Simulation summary

Task: estimate the HSEsol result for a neutral C-on-Ge antisite (next to 3 Ge and 1 Si) in Ge3Si2C (P3m1) (24-atom cell).
Answer: density of states within about 0.4 eV of the Fermi level 0.085 states/eV per atom

Q: What does mBEEF give for a neutral Al-site vacancy (10-fold site) in SrPd4Al8 (C2/m) (26-site supercell)?
A: The density of states within about 0.4 eV of the Fermi level is 0.341 states/eV per atom.

Task: estimate the LAK result for Zr10Ga3Sb3 (P-62m).
Answer: density of states within about 0.4 eV of the Fermi level 0.533 states/eV per atom

Task: estimate the DFT (PBEsol) result for BaMn2As2O (P4/mmm).
Answer: density of states within about 0.4 eV of the Fermi level 0.608 states/eV per atom and largest spin moment on one atom 3.040 μB

Q: What does r²SCAN-L give for Fe-site Sb in FeAl6 (Cmcm) (sublattice concentration 1/4)?
A: The density of states within about 0.4 eV of the Fermi level is 0.417 states/eV per atom.

Task: estimate the hybrid DFT (HSE06) result for a neutral S-on-C antisite in V4C2PS (P-6m2) (32-atom cell).
Answer: density of states within about 0.4 eV of the Fermi level 0.446 states/eV per atom

Task: estimate the r²SCAN+rVV10 result for NiNbO4 (C2/m).
Answer: density of states within about 0.4 eV of the Fermi level 0.367 states/eV per atom

Task: estimate the DFT (PBEsol) result for a neutral Sc vacancy (13-fold site) in Sc4Ir2Pt (R-3m) (28-atom cell).
Answer: density of states within about 0.4 eV of the Fermi level 0.522 states/eV per atom

Q: What does DFT (PBEsol) give for Au-site Fe in Ni4AuS8 (F-43m) (sublattice concentration 1/4)?
A: The density of states within about 0.4 eV of the Fermi level is 0.522 states/eV per atom.

Q: What does GAM give for Hf2Ta2S5Se3 (P3m1)?
A: The density of states within about 0.4 eV of the Fermi level is 0.341 states/eV per atom.

Q: What does r²SCAN+SOC give for a neutral C-site vacancy (next to 1 Mo and 3 Si) in Ti2Si2MoC5 (R3m) (40-site supercell)?
A: The density of states within about 0.4 eV of the Fermi level is 0.292 states/eV per atom.

Q: What does DFT (r2SCAN) give for a neutral Pd-site vacancy in PtPdCu6 (P4/mmm) (32-site supercell)?
A: The density of states within about 0.4 eV of the Fermi level is 0.365 states/eV per atom.